- reaction Ti(N(CH3)2)3(Cp)* → Ti(CH3NCH2)(N(CH3)2)2(Cp)* + H* on Si-terminated C49-TiSi2(021) (axes a < c < b): rev-vdW-DF2 C-H distance in the transition state (breaking bond) 1.53 Å, magnitude of the transition state's imaginary frequency (rigid slab) 391 cm-1, net Bader charge on the adsorbate in the transition state 0.09 e, zero-point correction to the forward barrier -0.20 eV
- CH3CH2OH* dissociation to CH2CH2OH* + H* on Cl/Ru(0001) with 5.9 Cl atoms/nm², lateral cell area: 1.02 nm²: rev-vdW-DF2 (remark: the barrier may be too high, as the path starts above the reactants' lowest state) C-H distance in the transition state (breaking bond) 1.58 Å, magnitude of the transition state's imaginary frequency (rigid slab) 956 cm-1, net Bader charge on the adsorbate in the transition state -0.08 e, zero-point correction to the forward barrier -0.16 eV
- reaction Ni(acac)2* → Ni(CH3C(O)CHC(CH2)O)(acac)* + H* on Ni/Si-terminated NiSi(111) precovered with 5.2 Cl per nm², 1.54 nm² cell, acac: acetylacetonate: rev-vdW-DF2 (remark: the layer rearranges into a higher form than its reference, and a lower one may exist; the search may have missed a lower arrangement of the layer) C-H distance in the transition state (breaking bond) 1.82 Å, magnitude of the transition state's imaginary frequency (rigid slab) 519 cm-1, net Bader charge on the adsorbate in the transition state -1.65 e, zero-point correction to the forward barrier -0.19 eV
- decomposition of adsorbed cyclo[CH2CH2CH2CHCHCH] to adsorbed 1,3-cyclohexadiene and adsorbed H on Pt(111), chd: 1,3-cyclohexadiene: rev-vdW-DF2 C-H distance in the transition state (breaking bond) 1.50 Å, magnitude of the transition state's imaginary frequency (rigid slab) 769 cm-1, net Bader charge on the adsorbate in the transition state 0.28 e, zero-point correction to the forward barrier -0.14 eV
- *CCCH2CHC(O)O + *O → *CCCH2CC(O)O + *OH on Ir(100): rev-vdW-DF2 C-H distance in the transition state (breaking bond) 1.49 Å, H-O distance in the transition state (forming bond) 1.16 Å, magnitude of the transition state's imaginary frequency (rigid slab) 1190 cm-1, net Bader charge on the adsorbate in the transition state -1.61 e, zero-point correction to the forward barrier -0.17 eV
- elementary step CH3N(CH2)CH3* → CH3N(CH2)CH2* + H* on the Al/Cu-terminated η2-CuAl(001) surface, with cell axes ordered b < c < a: rev-vdW-DF2 C-H distance in the transition state (breaking bond) 1.54 Å, magnitude of the transition state's imaginary frequency (rigid slab) 1287 cm-1, net Bader charge on the adsorbate in the transition state -1.34 e, zero-point correction to the forward barrier -0.20 eV
- CH2CHCHC* → CHCHCHC* + H* on the Al-terminated Ni2Al3(10-11) surface: rev-vdW-DF2 C-H distance in the transition state (breaking bond) 1.73 Å, magnitude of the transition state's imaginary frequency (rigid slab) 938 cm-1, net Bader charge on the adsorbate in the transition state -3.22 e, zero-point correction to the forward barrier -0.15 eV
- the reaction CH3CHO* → CH3CO* + H* on Al-terminated NiAl(100): rev-vdW-DF2 C-H distance in the transition state (breaking bond) 1.71 Å, magnitude of the transition state's imaginary frequency (rigid slab) 621 cm-1, net Bader charge on the adsorbate in the transition state -1.63 e, zero-point correction to the forward barrier -0.16 eV